Relaxed structures from a DFT study of interstitial O near the interface of amorphous Al2O3 on amorphous SiO2

They can include metastable forms and reference structures, such as a clean host or a free molecule. Learned potentials proposed many of the starting structures, and made any amorphous part.

A periodic cell (Al52O149Si35, charge +1, net moment 1 μB), relaxed in HSE06:
236
Lattice="11 0 0 0 11 0 0 0 24.3453" pbc="T T T"
Al 2.463 2.869 0.048
Al 2.13 8.919 0.012
Al 5.565 1.036 0.115
O 0.941 2.007 0.197
Si 7.019 7.414 0.254
O 3.959 8.963 0.274
Si 8.734 5.181 0.431
O 3.051 6.103 0.427
Al 10.483 2.867 0.747
Al 5.752 4.71 0.697
O 2.177 10.612 0.661
Al 0.477 0.378 0.847
O 4.987 2.895 0.966
O 9.721 1.369 1.249
O 7.484 4.365 1.164
O 5.987 6.54 1.187
Al 9.793 7.76 1.202
O 8.031 8.31 1.233
O 1.81 8.149 1.604
Al 3.68 10.254 1.565
O 5.053 0.332 1.705
O 9.449 6.039 1.651
O 2.64 3.329 1.754
Al 2.371 6.506 1.938
O 10.907 3.574 2.314
Al 8.524 1.243 2.522
O 5.398 4.536 2.528
O 10.493 8.5 2.59
O 0.527 10.899 2.612
Al 4.118 3.34 2.692
O 7.458 10.859 2.719
Al 7.398 9.107 2.81
Al 10.332 5.172 2.938
O 1.249 5.513 2.899
Al 5.388 6.794 2.885
Al 1.196 9.241 2.889
O 7.096 2.296 3.01
Al 7.196 4.114 2.991
O 5.822 8.449 3.017
Al 1.506 3.655 3.091
Al 5.891 0.908 3.229
O 3.028 9.94 3.168
O 3.633 6.594 3.252
O 8.787 4.38 3.644
O 4.459 2.009 3.775
Al 0.257 0.906 4.009
O 9.543 1.411 3.986
O 1.541 2.102 4.08
O 6.475 5.752 4.053
O 8.399 8.467 4.087
O 2.999 4.052 4.154
O 10.213 6.259 4.299
Al 10.17 7.991 4.337
O 0.95 8.574 4.534
Al 3.858 10.268 4.678
O 5.539 10.837 4.654
Al 3.015 5.767 4.751
Al 3.136 2.28 5.043
Al 9.194 5.147 5.309
Al 9.313 2.45 5.401
O 10.684 3.547 5.404
O 0.182 10.911 5.51
O 2.953 0.498 5.615
O 3.574 8.789 5.63
O 7.914 6.358 5.713
O 4.385 5.656 5.797
Al 7.872 8.254 5.782
Al 6.155 5.962 5.897
O 8.24 3.696 6.012
Al 1.879 8.316 5.973
O 1.984 6.566 6.126
O 7.941 10.086 6.103
Al 6.458 0.069 6.216
O 9.748 8.282 6.213
O 6.133 7.716 6.364
Al 9.621 10.547 6.464
Al 1.552 0.139 6.626
O 6.505 1.707 6.597
O 9.461 1.337 6.739
O 3.433 3.02 6.66
O 10.178 5.571 6.779
Al 4.713 8.567 6.952
Al 10.895 4.026 7.065
O 6.058 4.636 7.113
Al 7.062 3.192 7.184
Al 4.295 4.552 7.302
O 5.567 10.049 7.273
O 1.673 9.499 7.361
O 1.227 1.491 7.69
O 1.488 4.273 7.671
Al 9.835 7.014 7.691
Al 1.831 5.966 7.92
O 10.07 10.561 8.184
Al 2.456 2.841 8.254
O 3.546 5.897 8.336
Al 10.478 1.386 8.36
O 10.066 3.178 8.389
O 0.462 7.013 8.496
O 8.762 8.181 8.585
O 3.977 8.791 8.559
O 8.628 5.76 8.752
O 7.32 3.32 8.976
O 4.217 3.605 8.955
Al 2.406 9.41 9.046
Al 5.697 9.666 9.029
Al 8.914 9.783 9.264
O 7.303 10.452 9.335
Al 8.912 4.116 9.369
Al 7.718 7.073 9.462
O 5.039 0.175 9.724
O 6.199 7.985 9.675
O 1.879 2.77 9.931
Al 5.783 3.673 9.852
O 2.395 10.904 9.956
O 1.748 5.494 10.12
O 10.809 1.091 10.182
Al 3.701 5.388 10.158
Al 0.661 6.915 10.297
O 1.873 8.246 10.338
O 5.574 5.32 10.399
Al 6.649 0.697 10.543
Al 1.56 1.282 10.825
O 8.275 1.274 10.936
O 9.725 4.22 10.9
O 9.519 9.932 10.858
O 5.896 2.441 11.127
O 3.98 6.911 11.144
Al 4.012 10.877 11.11
Si 9.636 0.478 11.227
O 7.743 6.773 11.18
O 10.272 7.297 11.194
Al 1.501 3.997 11.269
Al 5.834 7.005 11.268
Si 2.918 8.031 11.65
O 3.3 4.189 11.671
O 3.675 9.373 11.87
O 3.066 1.037 12.037
O 5.792 10.947 11.951
O 0.927 2.425 12.193
Si 9.021 7.114 12.185
O 7.57 4.004 12.277
Si 9.146 4.332 12.412
O 0.892 5.052 12.543
Si 6.413 2.984 12.63
O 10.182 0.684 12.728
O 1.986 7.435 12.8
O 5.98 7.768 12.843
O 9.239 5.79 13.073
O 8.539 8.28 13.182
Si 10.787 2.064 13.335
O 5.281 3.893 13.336
Si 3.681 4.048 13.275
O 9.739 3.253 13.421
Si 6.055 0.26 13.521
O 6.819 1.706 13.533
Si 1.632 6.025 13.567
Si 3.201 1.13 13.677
Si 7.045 8.422 13.857
O 3.08 2.713 13.986
O 3.052 5.333 14.026
O 4.603 0.52 14.176
O 6.836 10.027 14.155
O 2.064 0.208 14.337
O 0.687 6.407 14.786
O 0.178 1.798 14.867
O 7.015 7.736 15.317
Si 1.059 0.625 15.543
O 0.186 10.405 16.084
Si 0.048 6.485 16.249
O 9.841 5.43 16.469
O 10.47 7.971 16.51
O 1.957 1.221 16.721
Si 6.88 7.796 16.924
Si 10.737 9.374 17.25
O 1.207 6.135 17.299
O 5.45 7.168 17.344
O 7.085 9.369 17.393
O 8.169 1.138 17.582
O 7.87 6.711 17.599
O 1.688 3.582 17.729
Si 8.895 5.488 17.788
O 8.268 3.973 17.949
O 3.156 8.056 17.869
O 9.466 9.937 18.045
Si 1.941 2.045 18.09
Si 7.989 10.553 18.102
Si 1.902 5.081 18.282
O 3.475 5.483 18.309
Si 4.226 6.931 18.336
O 0.832 9.176 18.401
Si 8.082 2.478 18.563
O 3.362 1.899 18.851
Si 2.312 8.927 18.916
O 0.845 1.347 19.092
O 9.791 5.979 19.056
O 3.057 10.329 19.077
O 6.609 2.297 19.235
O 7.367 10.782 19.596
O 1.156 5.117 19.725
O 9.155 2.323 19.8
Si 3.476 0.646 19.872
O 4.653 7.169 19.898
Si 6.453 0.993 20.195
Si 10.72 5.586 20.322
O 2.307 8.126 20.328
O 4.96 0.475 20.365
Si 0.889 1.181 20.718
O 2.438 0.889 21.114
O 9.768 4.535 21.104
Si 3.618 7.551 21.094
Si 9.789 2.95 21.16
O 0.355 2.57 21.319
O 10.928 0.067 21.364
O 0.082 6.618 21.482
O 6.824 1.454 21.678
O 4.269 8.75 21.974
O 3.318 6.308 22.059
O 9.986 8.8 22.052
O 9.056 2.405 22.495
Si 10.102 10.316 22.539
Si 0.054 7.729 22.618
O 8.603 10.864 22.738
Si 7.917 1.312 22.827
O 1.526 8.34 22.9
O 2.469 4.105 23.244
Si 4.966 9.237 23.311
O 5.238 10.784 23.349
Si 3.452 5.372 23.363
O 5.007 4.945 23.539
O 6.302 8.357 23.565
O 7.945 6.284 23.881
O 10.804 10.32 24.004
O 10.532 7.307 24.089
O 7.189 1.559 24.246
O 9.791 4.172 24.219
O 4.196 2.214 24.289

A periodic cell (Al52O149Si35, charge -1, net moment 1 μB), relaxed in HSE06:
236
Lattice="11 0 0 0 11 0 0 0 24.3453" pbc="T T T"
O 3.458 1.172 0.098
Al 5.367 1.231 0.06
Al 2.425 2.565 0.101
Al 2.116 8.802 0.093
O 3.841 9.29 0.193
O 0.778 1.97 0.261
Si 6.949 7.414 0.321
O 3.029 6.018 0.426
Si 8.743 5.218 0.504
O 5.14 2.986 0.717
Al 10.407 2.907 0.836
Al 5.86 4.642 0.812
Al 0.134 0.375 0.902
O 1.677 10.346 0.857
O 5.928 6.484 1.195
Al 9.75 7.811 1.183
O 9.547 1.452 1.297
O 7.564 4.411 1.333
O 7.982 8.314 1.256
Al 3.451 10.794 1.304
O 5.119 0.449 1.711
O 2.678 3.324 1.733
O 9.501 6.089 1.674
O 1.865 8.034 1.658
Al 2.426 6.445 2.004
Al 4.297 3.15 2.349
O 10.894 3.581 2.385
O 5.341 4.549 2.549
O 10.505 8.612 2.48
O 0.29 0.026 2.692
Al 8.482 1.285 2.658
Al 1.244 9.444 2.682
O 7.456 10.868 2.795
O 1.226 5.502 2.861
Al 7.359 9.105 2.858
Al 10.372 5.223 2.987
Al 5.452 6.622 3.005
O 2.997 10.25 2.999
O 7.082 2.365 3.11
Al 1.561 3.665 3.096
O 5.871 8.306 3.08
Al 5.907 0.939 3.228
Al 7.182 4.216 3.194
O 3.663 6.549 3.301
O 4.456 2.084 3.73
O 8.854 4.442 3.771
O 1.631 2.07 3.968
Al 0.222 1.051 4.09
O 9.467 1.447 4.11
O 8.44 8.491 4.092
O 6.578 5.718 4.168
Al 10.244 8.134 4.247
O 10.211 6.386 4.306
O 2.808 4.124 4.362
O 1.005 8.721 4.386
Al 3.819 10.426 4.536
O 5.536 10.896 4.651
Al 3.078 5.791 4.813
Al 3.145 2.407 5.013
Al 9.156 5.319 5.354
O 3.573 8.93 5.496
O 0.217 0.01 5.566
O 2.998 0.608 5.612
Al 9.321 2.413 5.567
O 10.881 3.168 5.553
Al 7.941 8.329 5.799
Al 1.887 8.436 5.842
O 4.443 5.748 5.872
Al 6.272 6.049 5.911
O 8.377 3.787 6.143
O 2.017 6.689 6.072
O 7.972 10.126 6.127
Al 6.5 0.133 6.182
O 8.128 6.539 6.196
O 6.148 7.826 6.224
O 9.89 8.473 6.167
O 6.594 1.786 6.539
Al 9.701 10.464 6.496
Al 1.617 0.214 6.615
O 3.514 3.05 6.711
O 10.375 5.51 6.692
Al 4.733 8.69 6.792
O 9.406 1.264 6.885
Al 10.973 3.937 7.078
Al 7.106 3.257 7.207
O 6.116 4.707 7.16
Al 4.338 4.613 7.318
O 1.731 9.546 7.309
O 5.599 10.131 7.254
Al 9.768 6.929 7.561
O 1.538 4.293 7.713
O 1.286 1.491 7.765
Al 1.81 6.018 7.761
O 10.161 10.494 8.235
Al 2.504 2.869 8.274
Al 10.512 1.336 8.38
O 10.144 3.144 8.446
O 3.485 5.905 8.357
O 0.442 6.979 8.454
O 8.784 8.143 8.536
O 4.027 8.789 8.457
O 8.738 5.71 8.779
O 7.359 3.317 9.008
O 4.247 3.658 9.013
Al 2.452 9.396 8.975
Al 5.729 9.623 8.971
Al 8.959 9.727 9.251
O 7.339 10.395 9.338
Al 8.982 4.071 9.391
Al 7.77 7.025 9.428
O 6.239 7.936 9.641
O 5.074 0.115 9.73
Al 5.824 3.67 9.88
O 1.931 2.757 9.971
O 2.439 10.861 9.96
Al 3.688 5.355 10.139
O 10.838 1.043 10.218
Al 0.672 6.892 10.224
O 1.742 5.471 10.263
O 1.905 8.223 10.278
O 5.611 5.306 10.431
Al 6.677 0.632 10.535
Al 1.593 1.249 10.813
O 9.766 4.163 10.944
O 9.523 9.877 10.872
O 8.293 1.224 10.95
O 5.925 2.411 11.139
O 4.009 6.895 11.106
Al 4.024 10.822 11.099
Si 9.654 0.422 11.237
O 7.795 6.758 11.16
Al 5.862 6.981 11.224
O 10.337 7.26 11.221
Al 1.527 3.968 11.324
Si 2.925 7.99 11.602
O 3.338 4.156 11.713
O 3.669 9.332 11.886
O 3.106 0.998 12.046
O 5.813 10.903 11.957
O 0.95 2.353 12.219
Si 9.064 7.077 12.175
O 7.597 3.971 12.312
Si 9.177 4.289 12.441
Si 6.442 2.94 12.638
O 0.932 4.915 12.695
O 10.174 0.63 12.751
O 2.011 7.361 12.755
O 6.009 7.739 12.81
O 9.268 5.756 13.082
O 8.567 8.227 13.198
Si 10.797 2.007 13.343
Si 3.719 4.018 13.302
O 5.317 3.834 13.378
Si 6.081 0.221 13.518
O 6.854 1.66 13.541
O 9.751 3.2 13.454
Si 1.693 5.985 13.588
Si 3.235 1.099 13.679
Si 7.062 8.382 13.835
O 3.109 2.678 14.01
O 3.125 5.318 14.066
O 4.636 0.487 14.189
O 6.864 9.986 14.152
O 2.104 0.175 14.359
O 0.786 6.454 14.816
O 0.176 1.729 14.882
O 6.973 7.7 15.303
Si 1.1 0.599 15.559
O 0.275 10.371 16.16
Si 0.101 6.493 16.252
O 9.903 5.42 16.435
O 10.484 7.962 16.525
O 1.99 1.253 16.713
Si 6.895 7.778 16.91
O 1.235 6.152 17.335
Si 10.767 9.343 17.3
O 5.485 7.157 17.411
O 7.127 9.353 17.361
O 8.232 1.119 17.52
O 7.908 6.693 17.545
Si 8.931 5.47 17.735
O 1.683 3.596 17.754
O 8.286 3.963 17.851
O 3.198 8.045 17.943
Si 1.93 2.051 18.094
O 9.489 9.923 18.071
Si 8.013 10.553 18.076
Si 1.91 5.088 18.32
O 3.491 5.469 18.353
Si 4.259 6.91 18.402
Si 8.085 2.473 18.479
O 0.824 9.072 18.474
O 3.342 1.891 18.861
O 6.565 2.287 19.038
O 9.804 5.952 19.019
Si 2.313 8.874 18.993
O 0.822 1.342 19.065
O 2.997 10.307 19.13
O 7.339 10.821 19.534
O 9.11 2.364 19.751
O 1.156 5.132 19.757
Si 3.438 0.64 19.89
O 4.686 7.11 19.968
Si 6.413 1.05 20.095
O 4.946 0.469 20.308
Si 10.7 5.598 20.326
O 2.34 8.047 20.388
Si 0.842 1.198 20.703
O 2.39 0.903 21.11
Si 9.743 2.962 21.137
O 9.732 4.553 21.091
Si 3.66 7.509 21.175
O 10.848 0.115 21.323
O 0.324 2.612 21.254
O 6.77 1.689 21.506
O 0.037 6.66 21.46
O 4.281 8.739 22.003
O 9.949 8.853 21.951
O 3.393 6.219 22.128
O 9.021 2.388 22.448
Si 9.914 10.378 22.447
O 8.389 10.892 22.426
Si 10.985 7.793 22.593
Si 7.778 1.362 22.716
O 1.47 8.335 22.94
O 5.425 10.862 23.248
O 2.64 3.848 23.284
Si 4.963 9.37 23.319
Si 3.39 5.243 23.418
O 5.037 4.809 23.565
O 6.184 8.339 23.65
O 7.878 6.269 23.942
O 10.397 7.365 24.024
O 10.426 10.45 23.959
O 7.074 1.64 24.107
O 9.765 4.2 24.236

A periodic cell (Al52O149Si35, charge +2), relaxed in HSE06:
236
Lattice="11 0 0 0 11 0 0 0 24.3453" pbc="T T T"
O 4.295 2.225 0.03
Al 5.566 0.94 0.108
Al 2.525 2.812 0.079
O 0.984 1.969 0.222
Si 7.025 7.373 0.212
O 3.864 8.903 0.272
Si 8.732 5.105 0.378
O 3.117 5.998 0.454
Al 5.756 4.687 0.673
Al 10.522 2.805 0.755
O 2.293 10.722 0.778
Al 0.584 0.387 0.992
O 5.042 2.937 1.045
O 7.48 4.316 1.143
O 5.992 6.502 1.146
Al 9.818 7.687 1.182
O 8.049 8.242 1.217
O 9.813 1.295 1.336
O 9.474 5.956 1.594
O 1.76 8.153 1.567
Al 3.721 10.145 1.608
O 5.09 0.253 1.726
O 2.691 3.275 1.786
Al 2.375 6.517 1.889
O 10.976 3.542 2.287
Al 8.56 1.151 2.554
O 5.452 4.615 2.611
O 10.486 8.403 2.612
Al 4.17 3.362 2.732
O 0.566 10.823 2.716
O 7.47 10.787 2.72
Al 5.363 6.683 2.826
Al 7.404 9.034 2.782
Al 7.252 4.017 2.947
Al 10.384 5.13 2.879
O 1.281 5.5 2.893
Al 1.191 9.151 2.944
O 7.126 2.219 3.009
Al 1.551 3.622 3.091
O 5.865 8.31 3.067
Al 5.894 0.855 3.235
O 3.617 6.583 3.239
O 3.064 9.802 3.221
O 8.859 4.251 3.566
O 4.495 1.997 3.796
O 9.554 1.33 4.037
Al 0.281 0.858 4.079
O 1.539 2.083 4.125
O 8.4 8.493 4.106
O 3.013 4.028 4.17
O 6.718 5.67 4.171
O 10.21 6.189 4.26
Al 10.136 7.915 4.364
O 0.902 8.545 4.615
Al 2.964 5.755 4.73
Al 3.864 10.173 4.731
O 5.535 10.787 4.678
Al 3.154 2.226 5.051
Al 9.241 5.023 5.219
O 7.715 6.147 5.152
Al 9.287 2.457 5.359
O 10.636 3.576 5.393
O 2.94 0.427 5.635
O 0.152 10.911 5.602
O 4.377 5.627 5.743
O 3.61 8.705 5.721
Al 7.852 8.39 5.785
O 8.152 3.659 5.918
Al 6.085 5.911 5.952
Al 1.887 8.261 6.03
O 1.956 6.514 6.136
O 7.967 10.172 6.105
Al 6.414 0.064 6.246
O 9.571 8.036 6.227
O 6.256 7.625 6.449
Al 9.582 10.745 6.518
Al 1.554 0.085 6.693
O 6.434 1.684 6.661
O 3.46 2.964 6.669
O 9.435 1.472 6.791
O 10.005 5.526 6.766
Al 10.875 4.056 7.06
O 6.045 4.611 7.131
Al 4.746 8.463 7.059
Al 7.06 3.161 7.178
Al 4.269 4.526 7.28
O 5.637 9.947 7.292
O 1.648 9.44 7.418
O 1.504 4.248 7.585
O 1.217 1.48 7.7
Al 9.79 6.96 7.761
Al 1.841 5.922 8.015
Al 2.437 2.817 8.227
O 3.619 5.958 8.245
O 10.029 10.644 8.22
Al 10.493 1.455 8.419
O 10.091 3.245 8.433
O 0.403 6.889 8.565
O 3.966 8.831 8.618
O 8.546 5.785 8.739
O 8.785 8.217 8.65
O 7.325 3.309 8.966
O 4.199 3.659 8.965
Al 2.371 9.367 9.129
Al 5.687 9.705 9.079
Al 8.93 9.81 9.335
Al 8.884 4.156 9.374
O 7.303 10.463 9.41
Al 7.697 7.123 9.475
O 5.044 0.27 9.691
O 6.165 7.998 9.65
Al 5.792 3.686 9.839
O 1.889 2.756 9.909
O 1.854 5.419 9.901
O 2.353 10.915 9.957
Al 3.755 5.38 10.075
O 10.804 1.173 10.224
O 5.599 5.337 10.359
O 1.839 8.157 10.403
Al 0.654 6.747 10.456
Al 6.649 0.754 10.561
Al 1.546 1.309 10.851
O 9.671 4.291 10.913
O 9.544 10.02 10.918
O 8.267 1.346 10.974
O 5.889 2.499 11.147
O 10.196 7.38 11.119
Al 4 10.951 11.065
Al 1.553 4.047 11.177
O 7.697 6.783 11.18
O 3.953 6.854 11.151
Al 5.806 7.015 11.242
Si 9.632 0.565 11.273
O 3.294 4.182 11.653
Si 2.966 8.046 11.651
O 3.783 9.367 11.656
O 5.757 0.023 11.947
O 2.991 1.008 12.065
O 0.969 5.544 12.112
Si 8.988 7.181 12.149
O 0.942 2.608 12.206
O 7.547 4.045 12.356
Si 9.106 4.41 12.432
O 10.223 0.819 12.749
Si 6.374 3.032 12.667
O 5.917 7.841 12.771
O 2.173 7.653 12.985
O 9.239 5.875 13.055
O 8.489 8.356 13.121
Si 3.635 4.046 13.261
O 5.237 3.957 13.348
Si 10.821 2.194 13.366
Si 6.022 0.288 13.527
O 9.8 3.405 13.454
Si 1.621 6.2 13.478
O 6.761 1.748 13.568
Si 3.171 1.12 13.71
Si 6.993 8.452 13.792
O 3.082 2.706 13.99
O 2.882 5.288 13.963
O 6.804 10.049 14.138
O 4.567 0.496 14.184
O 2.036 0.233 14.401
O 0.548 6.394 14.627
O 0.211 1.893 14.89
O 6.942 7.647 15.182
Si 1.014 0.668 15.588
O 0.12 10.431 16.047
Si 10.988 6.476 16.14
O 9.798 5.403 16.376
O 10.46 7.971 16.448
O 1.851 1.21 16.831
Si 6.846 7.768 16.786
O 1.205 6.129 17.12
O 7.13 9.352 17.113
Si 10.723 9.369 17.21
O 5.407 7.255 17.288
O 8.116 1.124 17.532
O 7.799 6.656 17.464
O 1.764 3.628 17.732
Si 8.827 5.445 17.684
O 8.18 3.938 17.888
O 3.216 8.282 17.94
Si 7.95 10.503 17.935
O 9.442 9.921 17.997
Si 1.972 2.101 18.155
Si 1.901 5.164 18.194
O 3.446 5.628 18.225
Si 4.215 7.06 18.323
O 0.824 9.201 18.363
Si 8.088 2.44 18.545
O 3.436 1.892 18.814
O 9.726 5.979 18.929
Si 2.266 9.01 19.013
O 0.907 1.546 19.271
O 6.75 2.18 19.447
O 2.861 10.43 19.44
O 7.19 10.561 19.357
O 1.136 5.264 19.627
O 9.29 2.368 19.654
O 4.648 7.175 19.895
Si 3.494 0.789 20
Si 6.521 0.756 20.204
Si 10.679 5.688 20.198
O 2.263 8.049 20.323
O 4.971 0.533 20.475
Si 0.978 1.319 20.883
O 9.838 4.598 21.023
Si 9.653 3.031 21.09
Si 3.586 7.497 21.089
O 2.565 1.324 21.245
O 10.907 6.813 21.309
O 0.399 10.938 21.502
O 0.082 2.45 21.59
O 7.152 0.628 21.666
O 3.297 6.239 22.046
O 4.232 8.687 21.978
O 8.5 2.749 22.19
O 9.938 8.963 22.223
Si 10.994 7.759 22.581
Si 10.437 10.404 22.679
Si 7.997 1.345 22.799
O 1.496 8.283 22.892
O 9.296 0.439 23.076
O 2.498 4.033 23.257
Si 3.474 5.311 23.349
Si 4.881 9.179 23.331
O 5.106 10.739 23.36
O 5.036 4.894 23.498
O 6.273 8.367 23.597
O 7.933 6.222 23.847
O 10.481 7.23 24.027
O 7.162 1.508 24.17
O 9.747 4.032 24.189
O 0.168 10.139 24.159
Al 1.925 9.095 24.333

A periodic cell (Al52O149Si35, charge -1, net moment 1 μB), relaxed in HSE06:
236
Lattice="11 0 0 0 11 0 0 0 24.3453" pbc="T T T"
Al 5.533 1.136 0.136
Al 2.42 2.712 0.107
Al 2.143 8.802 0.079
O 3.481 1.258 0.194
O 0.816 2.008 0.247
O 3.883 9.251 0.216
Si 6.955 7.403 0.327
O 3.001 6.097 0.387
Si 8.707 5.195 0.485
Al 5.776 4.627 0.717
O 5.026 2.767 0.779
Al 10.419 2.91 0.829
O 1.792 10.425 0.758
Al 0.21 0.386 0.867
Al 9.741 7.783 1.196
O 9.6 1.437 1.3
O 7.503 4.368 1.252
O 5.971 6.505 1.257
O 7.987 8.32 1.266
Al 3.503 10.698 1.377
O 5.158 0.311 1.728
O 9.46 6.062 1.671
O 1.86 8.07 1.661
O 2.651 3.369 1.76
Al 2.413 6.45 1.972
Al 4.255 3.112 2.385
O 10.884 3.583 2.388
O 5.329 4.471 2.467
O 10.498 8.564 2.512
Al 8.498 1.285 2.637
Al 1.226 9.379 2.746
O 0.343 10.975 2.651
O 7.484 10.864 2.804
O 1.216 5.518 2.87
Al 7.369 9.103 2.861
Al 10.341 5.211 2.98
Al 5.442 6.692 2.996
O 2.987 10.197 3.039
O 7.079 2.341 3.09
Al 1.535 3.678 3.124
Al 7.134 4.21 3.126
O 5.85 8.369 3.12
Al 5.923 0.906 3.241
O 3.656 6.544 3.282
O 4.434 2.019 3.73
O 8.8 4.437 3.742
O 1.613 2.059 3.975
Al 0.237 0.995 4.054
O 9.499 1.434 4.083
O 6.505 5.704 4.124
O 8.43 8.473 4.103
O 10.196 6.348 4.315
Al 10.222 8.091 4.274
O 2.82 4.103 4.358
O 0.986 8.682 4.423
Al 3.83 10.398 4.566
O 5.543 10.879 4.669
Al 3.068 5.783 4.795
Al 3.132 2.381 5.021
Al 9.139 5.284 5.352
Al 9.339 2.414 5.532
O 10.863 3.239 5.519
O 3.563 8.907 5.524
O 0.216 10.978 5.547
O 2.989 0.585 5.62
Al 7.915 8.303 5.803
O 4.42 5.741 5.87
Al 6.25 6.027 5.882
Al 1.88 8.411 5.873
O 8.365 3.757 6.127
O 2.004 6.666 6.079
O 7.966 10.104 6.136
Al 6.496 0.111 6.202
O 8.088 6.504 6.154
O 6.13 7.803 6.232
O 9.873 8.439 6.183
Al 9.692 10.454 6.49
Al 1.604 0.197 6.617
O 6.577 1.759 6.568
O 3.5 3.034 6.71
O 10.343 5.514 6.708
O 9.427 1.262 6.848
Al 4.723 8.659 6.818
Al 10.959 3.948 7.075
O 6.101 4.682 7.133
Al 7.098 3.24 7.2
Al 4.327 4.603 7.311
O 1.714 9.535 7.323
O 5.591 10.104 7.264
Al 9.77 6.938 7.571
O 1.526 4.286 7.712
O 1.272 1.486 7.752
Al 1.808 6.008 7.774
O 10.142 10.496 8.228
Al 2.494 2.861 8.27
Al 10.502 1.336 8.37
O 10.128 3.14 8.434
O 3.484 5.901 8.358
O 0.441 6.98 8.458
O 8.769 8.142 8.539
O 4.012 8.781 8.477
O 8.72 5.713 8.777
O 7.35 3.317 9.002
O 4.24 3.654 9.008
Al 2.439 9.393 8.988
Al 5.718 9.621 8.984
Al 8.945 9.728 9.252
O 7.327 10.398 9.341
Al 8.971 4.073 9.384
Al 7.755 7.024 9.43
O 6.227 7.938 9.649
O 5.063 0.118 9.73
Al 5.817 3.671 9.873
O 1.923 2.755 9.965
O 2.427 10.863 9.961
Al 3.686 5.356 10.141
O 10.829 1.046 10.21
Al 0.666 6.892 10.23
O 1.737 5.471 10.253
O 1.896 8.223 10.289
O 5.605 5.307 10.428
Al 6.668 0.639 10.535
Al 1.583 1.252 10.812
O 8.286 1.227 10.949
O 9.757 4.168 10.934
O 9.517 9.881 10.869
O 5.917 2.413 11.135
O 4.002 6.892 11.115
Al 4.016 10.825 11.101
Si 9.648 0.426 11.234
O 7.785 6.76 11.162
Al 5.856 6.981 11.235
O 10.327 7.262 11.218
Al 1.521 3.97 11.319
Si 2.92 7.99 11.61
O 3.33 4.158 11.709
O 3.666 9.333 11.885
O 3.099 1.003 12.042
O 5.805 10.907 11.956
O 0.943 2.362 12.211
Si 9.056 7.08 12.175
O 7.587 3.976 12.301
Si 9.166 4.293 12.432
Si 6.433 2.946 12.634
O 10.174 0.635 12.746
O 0.923 4.923 12.686
O 2.003 7.366 12.762
O 6.007 7.738 12.822
O 9.26 5.758 13.078
O 8.565 8.234 13.195
Si 10.792 2.016 13.336
Si 3.711 4.022 13.3
O 9.739 3.202 13.443
O 5.309 3.842 13.372
Si 6.074 0.226 13.517
O 6.845 1.667 13.537
Si 1.679 5.988 13.59
Si 3.228 1.103 13.676
Si 7.063 8.388 13.841
O 3.104 2.682 14.006
O 3.112 5.319 14.065
O 6.861 9.994 14.149
O 4.628 0.489 14.186
O 2.093 0.181 14.35
O 0.767 6.456 14.813
O 0.182 1.755 14.874
O 6.995 7.716 15.313
Si 1.097 0.618 15.552
O 0.249 10.404 16.146
Si 0.099 6.509 16.259
O 9.892 5.448 16.451
O 10.498 7.985 16.534
O 2.003 1.264 16.698
Si 6.898 7.8 16.921
O 1.238 6.159 17.328
Si 10.768 9.375 17.297
O 5.482 7.177 17.396
O 7.121 9.377 17.372
O 8.223 1.142 17.533
O 7.909 6.721 17.573
O 1.694 3.606 17.743
Si 8.933 5.497 17.761
O 8.292 3.987 17.876
O 3.183 8.049 17.91
Si 1.948 2.063 18.081
O 9.486 9.941 18.073
Si 8.011 10.573 18.088
Si 1.922 5.098 18.312
O 3.501 5.482 18.338
Si 4.255 6.931 18.389
Si 8.095 2.494 18.499
O 0.845 9.144 18.457
O 3.358 1.913 18.855
O 0.84 1.341 19.044
O 9.813 5.973 19.041
Si 2.335 8.915 18.962
O 6.586 2.316 19.086
O 3.067 10.331 19.066
O 7.348 10.841 19.552
O 1.169 5.14 19.748
O 9.137 2.367 19.756
Si 3.465 0.651 19.87
O 4.677 7.156 19.947
Si 6.434 1.07 20.129
O 4.96 0.507 20.337
Si 10.724 5.607 20.336
O 2.344 8.12 20.369
Si 0.861 1.182 20.679
O 2.404 0.871 21.087
Si 9.785 2.961 21.135
O 9.768 4.549 21.099
O 0.361 2.597 21.244
Si 3.646 7.537 21.162
O 10.859 0.096 21.286
O 0.065 6.656 21.478
O 6.799 1.679 21.554
O 4.293 8.759 22
O 9.961 8.833 21.968
O 3.318 6.263 22.08
Si 9.954 10.364 22.433
O 8.426 10.876 22.429
O 9.077 2.377 22.451
Si 0.015 7.789 22.609
Si 7.845 1.351 22.726
O 1.486 8.376 22.925
O 2.679 3.928 23.284
Si 4.983 9.347 23.323
O 5.412 10.859 23.278
Si 3.506 5.311 23.393
O 5.087 5.012 23.552
O 6.219 8.351 23.651
O 7.909 6.296 23.936
O 10.49 10.47 23.934
O 10.453 7.375 24.057
O 7.185 1.599 24.152
O 9.758 4.192 24.236
